DFT results

formula, symmetry, case, method, remark, energy of formation [eV]
Bi3InTe6, Cmc21, "neutral Bi vacancy (site 1 of 2), 40-atom cell, from the pure elements", r2SCAN+SOC, doubtful: it includes the strain energy of another functional's geometry, 0.81
orthorhombic ordered Sn₀.₀₆₂₅Si₀.₄₃₇₅Ge₀.₅, Pmm2, "neutral antisite silicon on the germanium sublattice (site 3 of 6), 32-atom simulation cell, with respect to the elemental phases", HSE06, doubtful: it includes the strain energy of another functional's geometry, 0.02
CdAl2SnO6, R3, "neutral Cd vacancy, 40-atom cell, from the pure elements", LDA, doubtful: it includes the strain energy of another functional's geometry, 5.52
alpha-Bi₂SeO₅, Aem2, "neutral vacant selenium site, 32-atom simulation cell, with respect to the elemental phases", r2SCAN+D3(BJ), -, 6.48
cubic TiRhCoZn, F-43m, "neutral antisite cobalt on the zinc sublattice, 32-atom simulation cell, with respect to the elemental phases", r2SCAN, -, 1.02
orthorhombic MgCd₂Zn₃Te₆, Pmm2, "neutral vacant tellurium site (site 4 of 6), 24-atom simulation cell, with respect to the elemental phases", AM05, doubtful: it includes the strain energy of another functional's geometry, 3.29
monoclinic Ga₆N₅As, Cm, "neutral vacant nitrogen site (site 4 of 5), 24-atom simulation cell, with respect to the elemental phases", PBEsol, -, 2.90
GaAl2N3, I-4m2, "neutral Ga-on-N antisite (next to 2 Al and 2 Ga), 54-atom cell, from the pure elements", PBEsol, -, 8.80
In4Ga4SeTe7, Pm, "neutral Ga vacancy (site 1 of 4), 32-atom cell, from the pure elements", r2SCAN+rVV10, doubtful: it includes the strain energy of another functional's geometry, 1.83
ZrNiCuAl, P-3m1, "neutral Zr-on-Cu antisite, 32-atom cell, from the pure elements", PBEsol, -, 2.65
CsCuCdSe2, C2/m, "neutral Cu vacancy, 30-atom cell, from the pure elements", PBEsol, -, 0.88
rhombohedral Li₂MgMnF₆, R3, "neutral antisite magnesium on the manganese sublattice, 40-atom simulation cell, with respect to the elemental phases", HSE06, doubtful: it includes the strain energy of another functional's geometry, -2.36